Relaxed structures from a DFT study of Ga on Al's site next to interstitial N in AlN (P63mc)

They can include metastable forms, forms that only their symmetry keeps from distorting, and reference structures, such as a clean host or a free molecule. Many lattices were held, and may come from another functional. Learned potentials proposed many of the starting structures, and made any amorphous part.

A supercell with the defect (35 Al, 1 Ga and 37 N atoms, charge -3), relaxed in r2SCAN:
73
Lattice="-7.7678 -2.6908 -4.9789 7.7678 2.6908 -4.9789 4.6607 -8.0725 4.9789" pbc="T T T"
N 1.65 -0.99 -8.317
N -1.537 -0.921 -8.083
Al 0.084 -1.554 -7.335
N 1.561 -4.508 -5.552
N 4.627 -4.4 -5.623
N 3.043 -1.742 -5.616
N 4.671 0.912 -5.554
N -1.572 -4.568 -5.55
N -0.028 -1.981 -5.452
N -3.146 -1.877 -5.529
Al 4.639 -6.243 -5.166
Al 1.43 -0.749 -5.058
Al -3.106 -3.647 -4.963
Al 3.069 -3.538 -4.999
Al 4.605 -0.869 -4.979
Al 6.24 1.791 -4.972
Al 1.6 -6.281 -4.917
Al -0.02 -3.702 -4.926
Ga -1.565 -0.917 -4.937
N 4.626 -6.152 -3.334
N -4.668 -6.293 -3.101
N -1.541 -6.307 -3.073
N 7.722 -6.296 -3.094
N -3.094 -3.611 -3.063
N 3.1 -3.577 -3.104
N 6.199 -3.565 -3.055
N 4.657 -0.889 -3.083
N 1.63 -6.264 -3.029
N -0.016 -3.664 -3.037
N 1.525 -0.995 -3.006
N -1.599 -0.921 -2.991
N 7.764 -0.846 -3.031
Al 6.093 -7.244 -2.823
Al -3.125 -7.187 -2.518
Al -4.677 -4.492 -2.544
Al -1.565 -4.519 -2.453
Al 1.573 -4.496 -2.464
Al 4.645 -4.495 -2.539
Al 7.729 -4.51 -2.453
Al -3.161 -1.807 -2.465
Al -0.022 -1.841 -2.504
Al 3.101 -1.802 -2.52
Al 6.225 -1.768 -2.471
Al 9.293 -1.773 -2.469
Al 3.349 -7.24 -2.361
Al 0.076 -7.11 -2.406
Al 4.743 0.897 -2.428
N 5.082 -7.832 -1.473
N -1.558 -9.863 -0.684
N 4.659 -4.581 -0.63
N -1.584 -4.465 -0.555
N 1.518 -4.461 -0.562
N 7.806 -4.477 -0.553
N 10.844 -4.507 -0.61
N 3.164 -1.866 -0.646
N -0.026 -1.818 -0.625
N -0.066 -7.129 -0.524
N 2.923 -7.128 -0.479
Al 1.577 -0.933 -0.194
Al -0.027 -8.973 -0.076
Al 4.719 -6.471 -0.081
Al -1.608 -6.254 0.029
Al 6.201 -3.678 0.004
Al 3.121 -3.642 -0.017
Al 1.461 -6.236 0.076
Al -0.021 -3.548 0.06
Al 7.92 -6.195 0.215
N 6.418 -7.055 0.346
N 1.48 -6.264 1.955
N 4.555 -6.262 1.972
N 7.964 -6.164 2.126
Al 6.261 -7.146 2.228
Al 3.054 -7.175 2.488

A supercell with the defect (35 Al, 1 Ga and 37 N atoms, charge -3), relaxed in HSE06:
73
Lattice="-7.7678 -2.6908 -4.9789 7.7678 2.6908 -4.9789 4.6607 -8.0725 4.9789" pbc="T T T"
N 1.649 -0.99 -8.317
N -1.537 -0.921 -8.082
Al 0.084 -1.554 -7.335
N 1.561 -4.508 -5.551
N 4.626 -4.401 -5.622
N 3.043 -1.742 -5.615
N 4.671 0.913 -5.554
N -1.572 -4.568 -5.55
N -0.032 -1.978 -5.451
N -3.143 -1.875 -5.527
Al 4.639 -6.244 -5.166
Al 1.431 -0.749 -5.058
Al -3.106 -3.646 -4.963
Al 3.069 -3.538 -4.999
Al 4.605 -0.869 -4.979
Al 6.241 1.791 -4.972
Al 1.6 -6.281 -4.917
Al -0.02 -3.699 -4.927
Ga -1.566 -0.917 -4.938
N 4.625 -6.153 -3.333
N -4.668 -6.292 -3.101
N -1.541 -6.306 -3.073
N 7.723 -6.296 -3.094
N -3.094 -3.611 -3.063
N 3.1 -3.577 -3.103
N 6.199 -3.566 -3.055
N 4.658 -0.889 -3.082
N 1.629 -6.264 -3.029
N -0.016 -3.663 -3.037
N 1.524 -0.995 -3.005
N -1.598 -0.921 -2.995
N 7.764 -0.847 -3.031
Al 6.093 -7.244 -2.822
Al -3.125 -7.187 -2.519
Al -4.677 -4.492 -2.544
Al -1.565 -4.519 -2.453
Al 1.573 -4.495 -2.465
Al 4.645 -4.496 -2.539
Al 7.73 -4.51 -2.454
Al -3.16 -1.806 -2.466
Al -0.023 -1.84 -2.505
Al 3.101 -1.802 -2.52
Al 6.225 -1.768 -2.471
Al 9.293 -1.773 -2.47
Al 3.348 -7.24 -2.362
Al 0.076 -7.11 -2.406
Al 4.743 0.897 -2.428
N 5.083 -7.832 -1.473
N -1.558 -9.864 -0.682
N 4.659 -4.581 -0.63
N -1.584 -4.465 -0.555
N 1.518 -4.461 -0.561
N 7.806 -4.477 -0.553
N 10.844 -4.508 -0.611
N 3.164 -1.865 -0.646
N -0.026 -1.819 -0.626
N -0.066 -7.129 -0.524
N 2.925 -7.133 -0.478
Al 1.576 -0.933 -0.194
Al -0.027 -8.974 -0.076
Al 4.719 -6.47 -0.081
Al -1.607 -6.254 0.029
Al 6.201 -3.677 0.004
Al 3.121 -3.642 -0.017
Al 1.463 -6.237 0.075
Al -0.021 -3.548 0.06
Al 7.92 -6.195 0.215
N 6.417 -7.055 0.346
N 1.48 -6.264 1.954
N 4.555 -6.262 1.974
N 7.964 -6.165 2.126
Al 6.26 -7.146 2.229
Al 3.054 -7.176 2.487

A supercell with the defect (35 Al, 1 Ga and 37 N atoms, charge -3), relaxed in PBEsol:
73
Lattice="-7.7678 -2.6908 -4.9789 7.7678 2.6908 -4.9789 4.6607 -8.0725 4.9789" pbc="T T T"
N 1.647 -0.99 -8.321
N -1.537 -0.921 -8.087
Al -3.02 -1.796 -7.404
Al 0.083 -1.561 -7.337
N 4.625 -4.398 -5.624
N 3.039 -1.741 -5.613
N 4.673 0.913 -5.56
N -1.574 -4.574 -5.549
N 1.562 -4.508 -5.55
N -3.139 -1.876 -5.523
N -0.033 -1.982 -5.446
Al 4.639 -6.243 -5.175
Al 1.43 -0.751 -5.056
Al -3.104 -3.648 -4.959
Al 3.068 -3.537 -4.998
Al 4.602 -0.867 -4.981
Al 6.243 1.79 -4.976
Al 1.603 -6.281 -4.916
Al -0.023 -3.709 -4.924
Ga -1.563 -0.915 -4.94
N 4.623 -6.155 -3.337
N -4.669 -6.291 -3.1
N -1.539 -6.308 -3.073
N 7.724 -6.294 -3.1
N -3.093 -3.612 -3.059
N 3.101 -3.578 -3.103
N 4.659 -0.888 -3.083
N 1.639 -6.268 -3.025
N -0.016 -3.668 -3.035
N 6.198 -3.565 -3.05
N 1.526 -0.992 -3.007
N -1.598 -0.921 -2.999
N 7.764 -0.836 -3.025
Al 6.096 -7.242 -2.821
Al -3.124 -7.185 -2.522
Al -4.679 -4.491 -2.542
Al 1.576 -4.495 -2.462
Al 4.644 -4.499 -2.536
Al 7.729 -4.511 -2.453
Al -3.162 -1.806 -2.471
Al -0.024 -1.843 -2.512
Al 3.104 -1.801 -2.522
Al 6.224 -1.766 -2.47
Al 9.293 -1.77 -2.468
Al 3.34 -7.239 -2.365
Al 0.077 -7.105 -2.404
Al -1.566 -4.522 -2.448
N 5.077 -7.836 -1.469
N -1.556 -9.863 -0.691
N 4.655 -4.586 -0.627
N -1.584 -4.463 -0.55
N 1.516 -4.459 -0.559
N 7.81 -4.475 -0.553
N 10.844 -4.509 -0.615
N 3.167 -1.866 -0.647
N -0.026 -1.819 -0.631
N -0.071 -7.126 -0.521
N 2.92 -7.133 -0.476
Al 1.577 -0.932 -0.204
Al -0.023 -8.971 -0.081
Al 4.715 -6.471 -0.078
Al -1.612 -6.253 0.034
Al 6.2 -3.683 0.003
Al 3.12 -3.641 -0.017
Al 1.456 -6.233 0.078
Al -0.022 -3.545 0.062
Al 7.93 -6.192 0.216
N 6.421 -7.052 0.345
N 1.478 -6.26 1.957
N 4.557 -6.263 1.971
N 7.964 -6.165 2.135
Al 6.264 -7.144 2.236
Al 3.051 -7.176 2.482

A supercell with the defect (35 Al, 1 Ga and 37 N atoms, charge -3), relaxed in RPBE:
73
Lattice="-7.7678 -2.6908 -4.9789 7.7678 2.6908 -4.9789 4.6607 -8.0725 4.9789" pbc="T T T"
N 1.649 -0.991 -8.322
N -1.538 -0.923 -8.088
Al 0.084 -1.565 -7.339
N 4.625 -4.397 -5.625
N 3.041 -1.741 -5.613
N 4.673 0.913 -5.56
N -1.574 -4.574 -5.549
N 1.564 -4.51 -5.55
N -3.145 -1.88 -5.524
N -0.022 -1.992 -5.449
Al 4.64 -6.243 -5.176
Al 1.433 -0.752 -5.057
Al -3.105 -3.65 -4.959
Al 3.068 -3.537 -4.999
Al 4.602 -0.867 -4.981
Al 6.243 1.79 -4.977
Al 1.604 -6.281 -4.916
Al -0.021 -3.714 -4.922
Ga -1.558 -0.912 -4.945
N 4.624 -6.153 -3.338
N -4.669 -6.292 -3.1
N -1.539 -6.308 -3.073
N 7.722 -6.295 -3.096
N -3.092 -3.613 -3.059
N 3.101 -3.578 -3.103
N 4.658 -0.889 -3.084
N 1.639 -6.268 -3.026
N -0.016 -3.669 -3.034
N 6.198 -3.564 -3.049
N 1.526 -0.992 -3.008
N -1.598 -0.921 -2.992
N 7.763 -0.836 -3.025
Al 6.095 -7.243 -2.819
Al -3.124 -7.186 -2.522
Al -4.678 -4.491 -2.541
Al 1.576 -4.495 -2.462
Al 4.644 -4.498 -2.535
Al 7.727 -4.512 -2.453
Al -3.163 -1.807 -2.471
Al -0.024 -1.844 -2.511
Al 3.104 -1.802 -2.523
Al 6.224 -1.766 -2.469
Al 9.292 -1.77 -2.468
Al 3.338 -7.236 -2.368
Al 0.077 -7.104 -2.403
Al -1.566 -4.523 -2.448
Al 4.747 0.893 -2.425
N 5.074 -7.838 -1.468
N -1.557 -9.862 -0.693
N 4.656 -4.585 -0.627
N 1.514 -4.456 -0.559
N 7.81 -4.474 -0.553
N 10.844 -4.509 -0.613
N 3.167 -1.867 -0.647
N -0.025 -1.818 -0.63
N -0.072 -7.127 -0.519
N 2.916 -7.118 -0.48
N -1.584 -4.463 -0.549
Al 1.578 -0.931 -0.205
Al -0.026 -8.972 -0.079
Al 4.716 -6.469 -0.08
Al -1.613 -6.253 0.035
Al 6.2 -3.683 0.004
Al 3.12 -3.642 -0.017
Al 1.452 -6.229 0.08
Al -0.023 -3.544 0.062
Al 7.933 -6.189 0.216
N 6.425 -7.05 0.337
N 1.476 -6.26 1.959
N 4.556 -6.263 1.97
N 7.964 -6.163 2.136
Al 6.264 -7.143 2.233
Al 3.051 -7.176 2.483
